DFT results

Mg2MoN2Br (P-6m2) by PET-MAD-S 1.6 (machine-learned potential) -> lowest q = 0 optical phonon frequency ν_opt (minus sign if imaginary) -57.43 cm^-1